Calculations on P on Si's site next to Y on Hf's site in HfSiO4 (I41/amd) (charge -1, spin 1/2, about C1 symmetry, nucleus: Hf with 8 O at 2.08 to 2.28 Å, 3.45 Å from the atom with the most spin) with HSE (remark: this charge is never the stable one; the isotropic part lacks core polarization) yield a ¹⁷⁷Hf A-tensor eigenvalue of smallest magnitude of -6.50 MHz, a ¹⁷⁷Hf HFC principal value Aii (second largest in magnitude) of -7.29 MHz and a principal component of A(¹⁷⁷Hf) with the largest absolute value of -7.36 MHz.

Calculations on an Al dopant on a Zr site (AlZr) in ZrHfO₄ (Pc, #7) (spin-polarized, total moment 1 μB at charge state 0 and 0 μB at charge state -1) with HISS (remark: the same atoms are lower as another defect) yield a configuration-coordinate difference ΔQ between the q = 0 and q = -1 equilibrium geometries of 3.37 amu^½ Å and a ΔR_max between charge states 0 and -1 of 0.23 Å.

With r²SCAN ΔSCF on r²SCAN+rVV10 geometries, we obtain for a W atom (bonded to 5 Cl, and to 2 Si and 2 Ni of the surface) of intact adsorbed WCl5 on pristine NiSi(010) in the Pnma setting with b as the smallest lattice parameter (surface coverage 0.89 nm⁻²) (remark: its lab check passed, but had no case like this; the thin slab distorts; the surface is metastable, as it has a lower form; its calibration, in a metal, may not carry over; at best metastable, as a reacted form is lower; about the mean of a spin-split line; less sure for a transition metal in a compound) a W 4f7/2 core-level binding energy relative to EF (calibrated against one experimental peak) of 32.09 eV.

Calculations on a lone Pt adatom on Cl/Si(111) with every first-layer Si atom bearing one Cl with r²SCAN+rVV10 (remark: this method missed its lab check on metal adatoms; the adatom is metastable, as it's lower once it enters or rearranges the surface; it lies within the top layers, so is no ordinary adatom) yield an energy of adsorption from the free atom (negative for stable adsorption) of -4.919 eV.

With GGA-PBEsol, we obtain for the band of the antisymmetric C-H stretch of CH3 bonded to N (the lower in wavenumber of 2 such; 3 modes per cell) at the reacting site after the step Zn-O-H* + Hf(NMe2)4 → Zn-O-Hf(NMe2)3* + HNMe2 (earlier: ZnMe2 binds at O-H and loses Me as CH4, then H2O replaces the grafted group's Me with OH, releasing CH4) on α-cristobalite SiO2(101) with 4.9 single silanols per nm² (1.6 nm² cell) (remark: such values missed their lab check in r2SCAN+rVV10; the product may have lower forms) an intensity-weighted mean harmonic frequency of 2904 cm-1.

Calculations on a Mg–C defect pair (Mg_C–Cᵢ) in cubic diamond (C) (charge -1, spin 1/2, about Cs symmetry, nucleus: C with 4 C at 1.50 to 1.56 Å, 2.17 Å from the atom with the most spin, mean of 2 alike) with DD-PBE0 on HSE06 geometries yield an isotropic HFCC for ¹³C of 43.4 MHz, an axial component b of the carbon-13 hyperfine tensor (A∥ = a + 2b) of 4.05 MHz and an integrated spin magnetization in the atom's Voronoi volume of 0.035 electrons.

With DD-r²SCAN, we obtain for a Hf–vacancy defect pair (HfIn–VGa) in ZnGaInO₄ (P2/m, #10) (ordered cations, on the In site with 6 O neighbours (mean 2.19 Å), spin 0 μB at q = +2 and 1 μB at q = +1, metastable configuration at q = +2 and +1) (remark: the same atoms are lower as another defect; the spin is unsure; may be a broken-symmetry spin state; such values missed their lab check) a lattice relaxation energy in charge state +2, starting from the relaxed structure of charge state +1 of 1.06 eV, an electron–phonon coupling strength (Huang–Rhys factor) in charge state +2, from the geometry of charge state +1 of 39, an effective vibrational quantum ħΩ at charge +2 along the generalized coordinate Q between charge states +2 and +1 of 22 meV, a lattice relaxation energy in charge state +1, starting from the relaxed structure of charge state +2 of 1.39 eV, an electron–phonon coupling strength (Huang–Rhys factor) in charge state +1, from the geometry of charge state +2 of 42 and an effective vibrational quantum ħΩ at charge +1 along the generalized coordinate Q between charge states +2 and +1 of 29 meV.

Calculations on O diffusion along the coincidence interface of Ir(111) with N-terminated wurtzite AlN(000-1) (4:3 surface unit cells, twist angle 30°, in-plane strain in AlN of 1% and 1%) with RPBE (remark: the same calculation in r2SCAN missed its lab check; an idealized interface; metastable, as the host can rebuild around the defect) yield a relative energy of interstitial O, referenced to the most stable O state there of 0.00 eV.

With r²SCAN, we obtain for a Si dopant on a Ti site (SiTi) in TiRu (Pm-3m, #221) (remark: not checked against measurements) a defect formation energy of dissolved Si, chemical potentials fixed by bulk Si and bulk Ti of -0.16 eV.

With CCSD(T)//ωB97X-D3(BJ), we obtain for gaseous SeCl(NEt2) (name: chloro(diethylamido)selenium) (remark: not checked against measurements; the ion is at best metastable) an adiabatic ionisation energy of 8.01 eV.

Calculations on a surface N atom (bonded to 5 Ti, and to B of the adsorbate; level with the adsorbate-free surface's top heavy atom) beside intact adsorbed BH3 on bare, unpassivated (100) TiN (surface coverage 0.86 nm⁻²) with r²SCAN+rVV10 yield a minimum N–Ti bond length of 2.15 Å, a longest N–Ti bond of 2.20 Å and a d(N–B_ads) of 1.54 Å.

Calculations on mercury on the zinc sublattice at a threading edge dislocation with b = 1/3⟨11-20⟩ in ZnO (P6₃mc, #186) (Burgers vector 1/3⟨11-20⟩, line along [0001], glide plane (1-100), core structure: 8 ring, one defect per 10.4 Å of line) with r²SCAN (remark: this method missed its lab check in Si) yield a dislocation binding energy for a Fermi level 0.18 eV above the valence band maximum, positive if attractive of 0.93 eV and a dislocation binding energy for a Fermi level 1.19 eV above the valence band maximum, positive if attractive of 0.93 eV.